| Compound | Symmetry | System | Functional | Result |
|---|---|---|---|---|
| Cd4S2SeTe | I-42m, tetragonal | - | M06-SX | electron effective mass 0.12 m_e |
| hcp Fe | P63/mmc, hexagonal | under +1.5% shear between [0001] and [1-100] | vdW-DF2 | density of electronic states g(E) within roughly 0.2 eV on either side of the Fermi level 1.433 states/eV per atom; Fermi-surface average of vF 3.314 10⁵ m/s; total energy per atom referenced to zero strain 1.051 meV per atom; shear stress 2.054 GPa |